Ga-Zn-O in the amorphous phase (Ga:Zn at. ratio 5:1), O atom (bonded to 3 Ga at 1.84 to 1.96 Å), quenched, defect-free, sample ID 8; r²SCAN (remark: such values missed their lab check; a learned potential made the glass); nuclear quadrupole coupling constant C_Q of ¹⁷O: 4.85 MHz; asymmetry parameter of the nuclear quadrupole interaction: 0.45
amorphous form of In2O3, O atom (bonded to 4 In at 2.16 to 2.24 Å), quenched, defect-free, sample ID 7; HSE06 on r2SCAN geometries (remark: such values missed their lab check; a learned potential made the glass); nuclear quadrupole coupling constant C_Q of ¹⁷O: 3.16 MHz
amorphous In-Zn oxide (In:Zn = 1:5), O atom (bonded to 1 In and 3 Zn; 2.57 Å from the defect) at interstitial H (charge +1; as a hydroxyl; nearest metals Zn at 2.4 Å, Zn at 2.6 Å, Zn at 2.6 Å, Zn at 2.8 Å and Zn at 2.9 Å); r²SCAN (remark: such values missed their lab check; a learned potential made the glass; includes a lasting rearrangement of the glass); nuclear quadrupole coupling constant C_Q of ¹⁷O: 2.22 MHz; asymmetry parameter of the nuclear quadrupole interaction: 0.55
In-Zn-O in the amorphous phase (In:Zn at. ratio 1:1), O atom (bonded to 1 In and 4 Zn at 2.04 to 2.21 Å), quenched, defect-free, sample ID 5; r²SCAN (remark: such values missed their lab check; a learned potential made the glass); nuclear quadrupole coupling constant C_Q of ¹⁷O: 1.32 MHz; asymmetry parameter of the nuclear quadrupole interaction: 0.24
amorphous multicomponent oxide with In, Ga and Zn cations in a mole ratio of 1:3:6, O atom (bonded to 2 Ga and 1 Zn; 2.93 Å from the defect) at interstitial H (charge -1; as H on metal; nearest metals Zn at 1.6 Å, Zn at 1.8 Å, Ga at 2.5 Å, Zn at 3.1 Å and Zn at 3.3 Å); HSE06 on r2SCAN geometries (remark: such values missed their lab check; a learned potential made the glass; usually not the lowest form at this charge); nuclear quadrupole coupling constant C_Q of ¹⁷O: 4.90 MHz
amorphous In-Ga-Zn oxide (In:Ga:Zn = 2:1:2), O atom (neighbours Zn at 1.95 Å (which has 5 O), Ga at 1.95 Å (5 O), In at 2.06 Å (6 O); 2.4 Å from the defect) at interstitial H (charge -1; as H on metal; nearest metals Ga at 1.7 Å, In at 1.8 Å, Zn at 3.0 Å, In at 3.0 Å and Zn at 3.1 Å); r²SCAN (remark: such values missed their lab check; a learned potential made the glass; usually not the lowest form at this charge; includes a lasting rearrangement of the glass); nuclear quadrupole coupling constant C_Q of ¹⁷O: 5.10 MHz; asymmetry parameter of the nuclear quadrupole interaction: 0.42
In-Ga-O in the amorphous phase (In:Ga at. ratio 2:1), O atom (bonded to 2 In and 1 Ga; 3.36 Å from the defect) at an O vacancy with one H 4.1 Å away (charge -1; as H on metal; the missing O was bonded to 1 In and 2 Ga; the metals nearest to the vacant site are In at 1.6 Å, In at 1.6 Å, In at 2.9 Å, In at 3.2 Å and Ga at 3.5 Å); LAK on r2SCAN geometries (remark: such values missed their lab check; a learned potential made the glass; metals trap two of the electrons, and in HSE06 such forms are almost never as stable as charge +1); nuclear quadrupole coupling constant C_Q of ¹⁷O: 5.02 MHz
amorphous In-Ga oxide (In:Ga = 1:2), O atom (bonded to 1 In and 2 Ga at 1.84 to 2.13 Å), defect-free, quenched sample 5; HSE06 on r2SCAN geometries (remark: such values missed their lab check; a learned potential made the glass); nuclear quadrupole coupling constant C_Q of ¹⁷O: 5.69 MHz
amorphous multicomponent oxide with In, Ga and Zn cations in a mole ratio of 1:1:4, O atom (bonded to 4 Zn; 2.94 Å from the defect) at an O vacancy (charge 0; the missing O was bonded to 2 Ga and 2 Zn; nearest metals Ga at 1.5 Å, Ga at 1.6 Å, Zn at 2.5 Å, Zn at 2.8 Å and Zn at 3.3 Å); LAK on r2SCAN geometries (remark: such values missed their lab check; a learned potential made the glass; includes a lasting rearrangement of the glass; the sign means little, as η is near 1); nuclear quadrupole coupling constant C_Q of ¹⁷O: -2.09 MHz
Ga-Zn-O in the amorphous phase (Ga:Zn at. ratio 1:5), O atom (bonded to 1 Ga and 3 Zn; 3.65 Å from the defect) at interstitial H (charge +1; as a hydroxyl; nearest metals Zn at 2.5 Å, Zn at 2.6 Å, Zn at 2.6 Å, Zn at 2.7 Å and Zn at 2.7 Å); r²SCAN (remark: such values missed their lab check; a learned potential made the glass; includes a lasting rearrangement of the glass); nuclear quadrupole coupling constant C_Q of ¹⁷O: 3.12 MHz; asymmetry parameter of the nuclear quadrupole interaction: 0.64
amorphous multicomponent oxide with In, Ga and Zn cations in a mole ratio of 3:1:1, O atom (bonded to 1 In and 2 Ga; 2.69 Å from the defect) at an O vacancy holding one H (charge +1; as H on metal; the missing O was bonded to 2 In, 1 Ga and 1 Zn; nearest metals Ga at 1.8 Å, Zn at 2.3 Å, In at 2.6 Å, In at 2.9 Å and In at 3.1 Å); r²SCAN (remark: such values missed their lab check; a learned potential made the glass); nuclear quadrupole coupling constant C_Q of ¹⁷O: 4.86 MHz; asymmetry parameter of the nuclear quadrupole interaction: 0.54
Ga-Zn-O in the amorphous phase (Ga:Zn at. ratio 1:2), O atom (bonded to 1 Ga and 3 Zn; 2.93 Å from the defect) at an O vacancy (charge 0; the missing O was bonded to 4 Zn; nearest metals Zn at 1.7 Å, Zn at 1.8 Å, Zn at 2.0 Å, Zn at 3.1 Å and Zn at 3.3 Å); HSE06 on r2SCAN geometries (remark: such values missed their lab check; a learned potential made the glass); nuclear quadrupole coupling constant C_Q of ¹⁷O: 4.26 MHz
amorphous multicomponent oxide with In, Ga and Zn cations in a mole ratio of 1:3:2, O atom (bonded to 1 In and 2 Ga; 3.23 Å from the defect) at an O vacancy (charge +2; the missing O was bonded to 2 In and 1 Ga; nearest metals In at 2.2 Å, Ga at 2.8 Å, In at 3.0 Å, Zn at 3.2 Å and Ga at 3.3 Å); r²SCAN (remark: such values missed their lab check; a learned potential made the glass); nuclear quadrupole coupling constant C_Q of ¹⁷O: 5.38 MHz; asymmetry parameter of the nuclear quadrupole interaction: 0.21
In-Zn-O in the amorphous phase (In:Zn at. ratio 1:2), O atom (bonded to 2 In and 2 Zn at 1.95 to 2.29 Å), quenched, defect-free, sample ID 6; HSE06 on r2SCAN geometries (remark: such values missed their lab check; a learned potential made the glass); nuclear quadrupole coupling constant C_Q of ¹⁷O: -1.87 MHz
amorphous multicomponent oxide with In, Ga and Zn cations in a mole ratio of 2:1:3, O atom (bonded to 2 In, 1 Ga and 1 Zn; to 2 In and 1 Ga without the defect; 3.72 Å from the defect) at interstitial H (charge -1; as a hydroxyl; nearest metals Zn at 2.5 Å, Ga at 2.7 Å, Zn at 2.7 Å, In at 2.9 Å and In at 2.9 Å); HSE06 on r2SCAN geometries (remark: such values missed their lab check; a learned potential made the glass; it may ionize in a larger cell; metals trap two of the electrons, and in HSE06 such forms are almost never as stable as charge +1; includes a lasting rearrangement of the glass); nuclear quadrupole coupling constant C_Q of ¹⁷O: 3.85 MHz
Ga-Zn-O in the amorphous phase (Ga:Zn at. ratio 2:1), O atom (bonded to 2 Ga; 2.91 Å from the defect) at an O vacancy with two H 3.4 and 5.8 Å away (charge +2; as one H on metal and a hydroxyl; the missing O was bonded to 2 Ga and 1 Zn; the metals nearest to the vacant site are Ga at 1.7 Å, Ga at 2.0 Å, Zn at 2.2 Å, Ga at 3.3 Å and Zn at 3.4 Å); r²SCAN (remark: such values missed their lab check; a learned potential made the glass; includes a lasting rearrangement of the glass); nuclear quadrupole coupling constant C_Q of ¹⁷O: -5.26 MHz; asymmetry parameter of the nuclear quadrupole interaction: 0.62
amorphous multicomponent oxide with In, Ga and Zn cations in a mole ratio of 4:1:1, O atom (bonded to 2 In and 1 Ga; 3.83 Å from the defect) at interstitial H (charge +1; as a hydroxyl; nearest metals In at 2.4 Å, In at 2.6 Å, In at 2.7 Å, Ga at 2.8 Å and Ga at 2.8 Å); r²SCAN (remark: such values missed their lab check; a learned potential made the glass; includes a lasting rearrangement of the glass); nuclear quadrupole coupling constant C_Q of ¹⁷O: 5.39 MHz; asymmetry parameter of the nuclear quadrupole interaction: 0.37
In-Zn-O in the amorphous phase (In:Zn at. ratio 1:3), O atom (bonded to 1 In and 3 Zn; 3.91 Å from the defect) at interstitial H (charge -1; as H on metal; nearest metals Zn at 1.6 Å, Zn at 2.4 Å, Zn at 2.4 Å, Zn at 2.7 Å and Zn at 3.2 Å); r²SCAN (remark: such values missed their lab check; a learned potential made the glass; usually not the lowest form at this charge; includes a lasting rearrangement of the glass); nuclear quadrupole coupling constant C_Q of ¹⁷O: -2.69 MHz; asymmetry parameter of the nuclear quadrupole interaction: 0.59
amorphous multicomponent oxide with In, Ga and Zn cations in a mole ratio of 5:1:6, O atom (bonded to 3 In and 1 Zn at 2.00 to 2.34 Å), quenched, defect-free, sample ID 7; r²SCAN (remark: such values missed their lab check; a learned potential made the glass); nuclear quadrupole coupling constant C_Q of ¹⁷O: 3.11 MHz; asymmetry parameter of the nuclear quadrupole interaction: 0.58
amorphous form of Ga2O3, O atom (bonded to 3 Ga; 3.19 Å from the defect) at interstitial H (charge +1; as a hydroxyl; nearest metals Ga at 2.5 Å, Ga at 2.5 Å, Ga at 2.6 Å, Ga at 2.8 Å and Ga at 2.8 Å); LAK on r2SCAN geometries (remark: such values missed their lab check; a learned potential made the glass); nuclear quadrupole coupling constant C_Q of ¹⁷O: 4.01 MHz
amorphous In-Zn oxide (In:Zn = 2:1), O atom (bonded to 3 In and 1 Zn at 1.98 to 2.22 Å), defect-free, quenched sample 4; r²SCAN (remark: such values missed their lab check; a learned potential made the glass); nuclear quadrupole coupling constant C_Q of ¹⁷O: 0.62 MHz; asymmetry parameter of the nuclear quadrupole interaction: 0.56
amorphous multicomponent oxide with In, Ga and Zn cations in a mole ratio of 2:3:1, O atom (bonded to 3 In and 1 Zn; 2.91 Å from the defect) at interstitial H (charge -1; as H on metal; nearest metals In at 1.9 Å, In at 2.0 Å, Ga at 2.7 Å, In at 3.1 Å and Zn at 3.2 Å); HSE06 on r2SCAN geometries (remark: such values missed their lab check; a learned potential made the glass; usually not the lowest form at this charge; includes a lasting rearrangement of the glass); nuclear quadrupole coupling constant C_Q of ¹⁷O: 3.68 MHz
amorphous multicomponent oxide with In, Ga and Zn cations in a mole ratio of 1:1:2, O atom (bonded to 3 In and 1 Zn; 2.86 Å from the defect) at an O vacancy (charge +2; the missing O was bonded to 2 In and 2 Zn; nearest metals Zn at 1.8 Å, In at 2.3 Å, In at 2.3 Å, Zn at 2.8 Å and Ga at 3.3 Å); r²SCAN (remark: such values missed their lab check; a learned potential made the glass); nuclear quadrupole coupling constant C_Q of ¹⁷O: -2.24 MHz; asymmetry parameter of the nuclear quadrupole interaction: 0.76
In-Ga-O in the amorphous phase (In:Ga at. ratio 3:1), O atom (bonded to 3 In at 2.06 to 2.09 Å) (the lower in coupling of 2 such), quenched, defect-free, sample ID 7; r²SCAN (remark: such values missed their lab check; a learned potential made the glass); nuclear quadrupole coupling constant C_Q of ¹⁷O: 3.63 MHz; asymmetry parameter of the nuclear quadrupole interaction: 0.60
amorphous In-Ga-Zn oxide (In:Ga:Zn = 10:1:1), O atom (bonded to 3 In at 2.03 to 2.10 Å), defect-free, quenched sample 7; HSE06 on r2SCAN geometries (remark: such values missed their lab check; a learned potential made the glass; the sign means little, as η is near 1); nuclear quadrupole coupling constant C_Q of ¹⁷O: 4.31 MHz
amorphous In-Ga-Zn oxide (In:Ga:Zn = 1:4:1), O atom (bonded to 1 In and 2 Ga; to 2 Ga and 1 Zn without the defect; 2.50 Å from the defect) at an O vacancy holding one H (charge +1; as H on metal; the missing O was bonded to 1 In and 2 Ga; nearest metals Ga at 2.0 Å, In at 2.1 Å, Ga at 2.2 Å, Ga at 3.1 Å and In at 3.6 Å); HSE06 on r2SCAN geometries (remark: such values missed their lab check; a learned potential made the glass); nuclear quadrupole coupling constant C_Q of ¹⁷O: -4.40 MHz
amorphous multicomponent oxide with In, Ga and Zn cations in a mole ratio of 1:2:1, O atom (bonded to 2 In, 1 Ga and 1 Zn at 1.92 to 2.18 Å), quenched, defect-free, sample ID 7; r²SCAN (remark: such values missed their lab check; a learned potential made the glass; the sign means little, as η is near 1); nuclear quadrupole coupling constant C_Q of ¹⁷O: -1.65 MHz; asymmetry parameter of the nuclear quadrupole interaction: 0.92
In-Zn-O in the amorphous phase (In:Zn at. ratio 5:1), O atom (bonded to 3 In and 1 Zn; 3.28 Å from the defect) at interstitial H (charge -1; as a hydroxyl; nearest metals Zn at 2.3 Å, Zn at 2.6 Å, In at 2.7 Å, In at 2.7 Å and In at 3.0 Å); LAK on r2SCAN geometries (remark: such values missed their lab check; a learned potential made the glass; it may ionize in a larger cell; metals trap two of the electrons, and in HSE06 such forms are almost never as stable as charge +1; includes a lasting rearrangement of the glass; the sign means little, as η is near 1); nuclear quadrupole coupling constant C_Q of ¹⁷O: -1.12 MHz
amorphous multicomponent oxide with In, Ga and Zn cations in a mole ratio of 5:1:3, O atom (bonded to 3 In; 3.54 Å from the defect) at interstitial H (charge -1; as a hydroxyl; nearest metals Zn at 2.6 Å, In at 2.6 Å, Ga at 2.6 Å, Zn at 2.6 Å and Ga at 2.7 Å); LAK on r2SCAN geometries (remark: such values missed their lab check; a learned potential made the glass; it may ionize in a larger cell; metals trap two of the electrons, and in HSE06 such forms are almost never as stable as charge +1; includes a lasting rearrangement of the glass); nuclear quadrupole coupling constant C_Q of ¹⁷O: 4.22 MHz
amorphous multicomponent oxide with In, Ga and Zn cations in a mole ratio of 3:2:1, O atom (bonded to 2 In and 1 Ga; to 3 In and 1 Ga without the defect; 3.27 Å from the defect) at an O vacancy (charge 0; the missing O was bonded to 4 In; nearest metals In at 1.7 Å, In at 2.1 Å, In at 2.1 Å, In at 2.3 Å and Ga at 3.3 Å); LAK on r2SCAN geometries (remark: such values missed their lab check; a learned potential made the glass; the sign means little, as η is near 1); nuclear quadrupole coupling constant C_Q of ¹⁷O: -2.06 MHz
In-Ga-O in the amorphous phase (In:Ga at. ratio 1:5), O atom (bonded to 3 Ga at 1.86 to 2.13 Å), quenched, defect-free, sample ID 3; HSE06 on r2SCAN geometries (remark: such values missed their lab check; a learned potential made the glass); nuclear quadrupole coupling constant C_Q of ¹⁷O: 5.89 MHz
Ga-Zn-O in the amorphous phase (Ga:Zn at. ratio 1:1), O atom (bonded to 2 Ga and 1 Zn; 3.20 Å from the defect) at an O vacancy (charge 0; the missing O was bonded to 1 Ga and 2 Zn; nearest metals Ga at 1.5 Å, Zn at 1.6 Å, Zn at 1.8 Å, Zn at 2.9 Å and Zn at 3.8 Å); LAK on r2SCAN geometries (remark: such values missed their lab check; a learned potential made the glass); nuclear quadrupole coupling constant C_Q of ¹⁷O: 4.64 MHz